{"formula": "one CO molecule on free-standing monolayer 1H-MoS₂ with a vacancy of one Mo and all its six S neighbours", "case": "physisorbed configuration", "xc": "r2SCAN+rVV10", "remark": "the molecule can also react with the sheet", "O–C internuclear separation within the guest molecule [Å]": 1.136, "maximum atomic displacement Δr_max within the membrane [Å]": 0.00, "total m_spin [μB]": 6}